crystal, space group, case, method, remark, conduction band minimum below the vacuum level [eV]
In2TeS, -, sheet, DFT (PBEsol), doubtful, 4.77
(101) tetragonal Br2 Cl4 Rb2 Zr1 surface, "I4/m, No. 87", slab thickness = 17.9 Å, HSE12, -, 2.86
GaAl2P3, C2221, "(110) surface, 15.5 Å film", HISS, -, 4.47
Y2Te3, Fddd, "(100) surface, 8.6 Å film", DFT (PBEsol), -, 4.20
(001) tetragonal Cs1 F2 surface, "I4/mmm, No. 139", slab thickness = 14.2 Å, HSE06 hybrid DFT, -, 6.96
CaHI (calcium hydride iodide), -, 2D slab, HSE12, -, 2.18
As1 Ba1 Ca1 F1, -, "(101)-oriented film, thickness: approx. 8 Å, indexing: ordered cell", DFT-LDA, -, 2.32
monoclinic PbHfO3 (lead hafnium oxide), "P21/m, No. 11", "(010) surface, slab thickness = 6.9 Å", DFT (PBEsol), -, 2.50
SnGe4C, I-4m2, "(100) surface, 3.8 Å film, hydrogen-capped", r²SCAN+SOC, -, 3.90
trigonal CoS2O6F2 (cobalt(II) fluorosulfate), "P-3, No. 147", "2D slab, number of layers: 2", HISS, -, 2.57
(010) monoclinic As4 Ca5 P4 surface, "C2/m, No. 12", slab thickness = 12.1 Å, DFT (PBEsol), -, 2.61
AgZn2GaO4, I-42m, "(100) surface, 12.0 Å film", r2SCAN meta-GGA, -, 6.09
(001) tetragonal F1 Mg2 N1 surface, "I41/amd, No. 141", slab thickness = 10.0 Å, WC, -, 2.16
Lu2PbCl2, R-3m, "sheet, 2 layers", r²SCAN+D3(BJ), -, 3.33
rhombohedral Sc2S3 (scandium sesquisulfide), "R-3c, No. 167", "(10-10) surface, slab thickness = 7.4 Å", HISS, -, 4.23
(11-20) rhombohedral As2 Ga5 N2 Sb1 surface, "R3m, No. 160", slab thickness = 7.4 Å, r2SCAN meta-GGA, -, 3.72
F8 Ni2 Pt1, -, "(001)-oriented film, roughly 8 angstroms thick, using the ordered phase's crystallographic axes, outermost fluorine atoms replaced by bromine", r2SCAN meta-GGA, -, 4.87
(11-20) trigonal As1 Br6 Cd1 Tl1 surface, "P312, No. 149", slab thickness = 10.4 Å, HISS+SOC, -, 3.36
ScAuSnS2Se, Cmcm, "(010) surface, 21.0 Å film", r2SCAN meta-GGA, -, 3.97
Sb4Se5S, -, sheet, HSE06@PBE, doubtful, 4.15
CsCrSe2, R-3m, "(11-20) surface, 9.6 Å film", HISS, -, 2.60
(100) orthorhombic As2 Cs1 Na1 Pt1 surface, "Cmcm, No. 63", slab thickness = 13.6 Å, r²SCAN+D3(BJ), -, 2.02
(001) orthorhombic Ca2 Na3 O6 Ta1 surface, "Fddd, No. 70", slab thickness = 9.8 Å, optB88-vdW, -, 1.29
K2Sn3Te5, C2/m, "(010) surface, 9.0 Å film", r2SCAN meta-GGA, -, 4.37
rhombohedral Ge1 O3 Sn1, "R-3, No. 148", "2D slab, number of layers: 2", vdW-DF, -, 2.47
(010) orthorhombic Cu1 P1 S1 surface, "Pnma, No. 62", slab thickness = 5.3 Å, HSE03, doubtful: this k-mesh is coarse for a metal, 3.43
(110) monoclinic Ga1 I5 Na4 surface, "C2/m, No. 12", slab thickness = 8.6 Å, vdW-DF2, -, 2.43
(001) scheelite cerium orthoniobate surface, -, slab thickness = 5.6 Å, TASK, -, 2.55
CsSbF4, C2, "(100) surface, 7.5 Å film", r²SCAN+D3(BJ)-ATM, -, 2.18
tetragonal Cu2 Mo1 Se4, "P-42m, No. 111", "2D slab, number of layers: 2", optPBE-vdW, -, 4.48
hexagonal Cl1 Sb1 Se1, "P63mc, No. 186", "2D slab, number of layers: 2", r²SCAN+D3(BJ), doubtful, 5.99
(010) monoclinic Ag1 F1 O1 surface, "C2/m, No. 12", slab thickness = 7.2 Å, HISS, "doubtful: the cells may be in different spin or electronic states, so their differences needn't come from the stated change", 5.40